formula, space group, functional, reflectance (λ = 450 nm) [%], reflectance (λ = 550 nm) [%], reflectance (λ = 633 nm) [%], reflectance (λ = 650 nm) [%]
Mg2Rh5GaB2, P4/mbm, r2SCAN, 46, 47, 48, 48
monoclinic PdAu3In2, C2/m, r2SCAN, 59, 69, 74, 75
orthorhombic BaNi5Ga3, Cmcm, r2SCAN, 51, 58, 62, 62
monoclinic La3Pd7As4, C2/m, r2SCAN, 46, 44, 48, 48
orthorhombic Ca2ZnSi3, Fmmm, r2SCAN, 45, 31, 28, 29
monoclinic La2Ga3Ge2, C2/m, r2SCAN, 53, 53, 52, 52
monoclinic LaPd2Zn2, C2/m, r2SCAN, 47, 51, 61, 62
cubic Nb3Zn3C, Fd-3m, r2SCAN, 46, 52, 53, 53
monoclinic Pd3Au4Zn, C2/m, r2SCAN, 56, 64, 67, 68
CoNi2Ir, Pmm2, r2SCAN, 67, 70, 69, 69
orthorhombic YHfRh, Pnma, r2SCAN, 45, 44, 50, 50
Zr3Sn, Pm-3m, r2SCAN, 56, 48, 49, 52
monoclinic HfZn11Al, C2/m, r2SCAN, 69, 64, 63, 63
cubic Cu4ZnIn, F-43m, r2SCAN, 67, 63, 70, 71
rhombohedral Y2Ir2Zn15, R-3m, r2SCAN, 55, 61, 65, 66
tetragonal Mg4Pd15Sb, P4/mmm, r2SCAN, 61, 60, 61, 61
monoclinic La2Pd6AuB, C2/m, r2SCAN, 46, 49, 53, 54
tetragonal YRhAg2, I4/mmm, r2SCAN, 47, 45, 48, 48
Ag2Zn3Al, C2/m, r2SCAN, 80, 78, 79, 79
BaCaSi4, Pbam, r2SCAN, 41, 45, 45, 46
Sc3Au4Zn2In2, P-3m1, r2SCAN, 56, 52, 60, 61
orthorhombic La2Ag3Zn, Pmm2, r2SCAN, 54, 62, 72, 73
rhombohedral BaNi2In, R-3m, r2SCAN, 53, 47, 49, 49
MgGaSn, I4mm, r2SCAN, 86, 87, 86, 86
orthorhombic CoBe2, Cmcm, r2SCAN, 50, 52, 51, 50
orthorhombic YNiSn4, Cmmm, r2SCAN, 56, 59, 62, 62
tetragonal La2HfIn9, P4/mmm, r2SCAN, 65, 68, 69, 69
tetragonal TiCoPdSn, I-4m2, r2SCAN, 51, 49, 49, 49
cubic La2AgIn, Fm-3m, r2SCAN, 53, 56, 53, 53
PdCu4Zn15, P4/mmm, r2SCAN, 71, 74, 76, 76
hexagonal Sc5Pt3, P63/mcm, r2SCAN, 44, 53, 61, 61
trigonal LaScGa2Al2, P-3m1, r2SCAN, 52, 55, 55, 56